Computed values

AuInTe2 (space group R3m) by DFT (LDA) (remark: doubtful) → density of states within about 0.4 eV of the Fermi energy 0.220 states/eV per atom
hexagonal ReB2, neutral point defect O_i, 54-atom supercell by MS2 → density of states within about 0.4 eV of the Fermi energy 0.202 states/eV per atom
monoclinic NiWO4, (001) surface plane, 4.9 Å thin film by DFT-PBEsol → surface energy γ 1.15 J/m^2
MoCoSi, slab cut parallel to the (110) plane, thickness ≈ 8 Å, indices referred to the ordered cell by AM05 (remark: doubtful: the gap is so narrow that the bands may be crossed or inverted) → calculated band gap 0.03 eV
hexagonal FeGe, (10-10) surface plane, 5.7 Å thin film by DFT-PBE → surface energy γ 1.48 J/m^2
spinel Sn3N4 (space group Fd-3m) by DFT-PBE → calculated largest eigenvalue gap in the neighborhood of the Fermi level 0.517 eV, calculated E_gap (HOMO-LUMO) 0.517 eV; vs measured: band gap 1.55 eV (γ, spinel)
massicot (PbO), 2D sheet, 2L by GLLB-SC (remark: doubtful: the result may have an error that comes from the set-up or the analysis) → conduction-band effective mass 0.43 m_0
TiSnS2Te2 (space group P3m1), neutral Te vacancy (next to 3 Sn), 24-atom cell, from the pure elements by PET-OMat-S (machine-learned potential) (remark: doubtful: it includes the strain energy of another functional's geometry) → energy of formation -0.03 eV
hexagonal NbSi2, (0001) surface plane, 13.1 Å thin film by DFT-PBEsol → surface energy γ 2.52 J/m^2
HfWO5 (space group Pmma), point defect Mo_W, substituted fraction x = 1/4 by DFT-PBE → calculated E_gap (HOMO-LUMO) 0.080 eV
WMoSTe3 (space group Pmc21), 2D sheet, 2L by HSE06@PBE (remark: doubtful) → electron affinity 3.22 eV
In3GaSe4, sheet by PBEsol+D3 (remark: doubtful) → electron affinity 4.10 eV
MoGe (space group P213), (001) surface plane, 7.4 Å thin film by PET-OMAD-S (machine-learned potential) → surface energy γ 1.98 J/m^2
HfZr3CN3 (space group R3m), neutral point defect C_i, 32-atom supercell by DFT-r2SCAN → largest host-atom relaxation distance 0.350 Å
In4P3Sb (space group P-43m), neutral point defect Sb_P, 32-atom simulation cell, with respect to the elemental phases by SevenNet-l3i5 (machine-learned potential) → energy of formation 0.25 eV
PdPtS2 (space group I4122) by vdW-DF2 → bulk elastic modulus 84 GPa
ZrSnSe4 (space group C2/m), 2D sheet, 4L by DFT (LDA) → work function φ 5.99 eV
SiGe (space group P63mc), neutral point defect V_Ge (site 2 of 2), 32-atom supercell, Si-rich conditions by MS2 (remark: doubtful: it includes the strain energy of another functional's geometry) → energy of formation 2.93 eV
monoclinic La2SiO5, point defect Sb_Si, substituted fraction x = 1/4 by DFT-PBE → M_tot per cell 1 μ_B, largest local magnetic moment (spin contribution) 0.243 μ_B
ZrGeTe4 (space group Cmc21), sheet, 2 layers by PBE+D3(BJ) → electron affinity 4.16 eV
Mg2ZnCl6, 2D sheet by DFT-PBE → E_vac − E_VBM 7.97 eV
Li4Ta3NbO12 (space group R3) by MACE-MPA-0+D3(BJ) (machine-learned potential) → mean atomic volume 10.6 A^3/atom
In5Al2P6As (space group Imm2), point defect Sn_In (site 3 of 5), 20% Sn substitution by DFT-PBE → lattice parameter a 4.170 Å, unit cell dimension b 4.193 Å, lattice constant c 40.95 Å, ⟨dNN⟩ (dopant site, 4-fold coordination) 2.593 Å, ΔV/V (per-atom volumes) 1.782 %
argutite (GeO2), (001) surface plane, 7.3 Å thin film by MS2 (remark: doubtful: it includes the strain energy of another functional's geometry) → surface energy γ 2.44 J/m^2
Ta3Nb4VN8 (space group Cm), neutral vanadium antisite on the Nb site (site 4 of 4), 32-atom simulation cell, with respect to the elemental phases by DFT-PBEsol → energy of formation 0.31 eV
M'-type YTaO4, neutral point defect V_O (4-fold site), 24-atom simulation cell, with respect to the elemental phases by SevenNet-0 (machine-learned potential) → energy of formation 6.76 eV
MnSn2 (space group I4/mcm), point defect Mo_Mn, 25% Mo substitution by DFT-PBE → lattice parameter a 6.687 Å, lattice constant c 5.432 Å, ⟨dNN⟩ (dopant site, 10-fold coordination) 2.840 Å, ΔV/V (per-atom volumes) 2.646 %
Fe3Co2 (space group R-3m), (0001) surface plane, 12.3 Å thin film by DFT-r2SCAN (remark: doubtful: it includes the strain energy of another functional's geometry) → surface energy γ 2.91 J/m^2
Pt2Si3 (space group P63/mmc), (0001) surface plane, 12.0 Å thin film by rSCAN → work function φ 4.40 eV
GaAl4Sb5 (space group R3m), (11-20) surface plane, 6.5 Å thin film by MACE-MPA-0 (machine-learned potential) → surface energy γ 0.48 J/m^2
sulvanite Cu3NbS4, point defect Co_Cu, substituted fraction x = 1/12 by DFT-PBEsol → lattice parameter a 5.413 Å, ⟨dNN⟩ (dopant site, 4-fold coordination) 2.249 Å, ΔV/V (per-atom volumes) -0.645 %
RhPd2 (space group P-3m1), (0001) surface plane, 13.5 Å thin film by DFT-r2SCAN → density of states within about 0.2 eV of the Fermi energy 2.004 states/eV per atom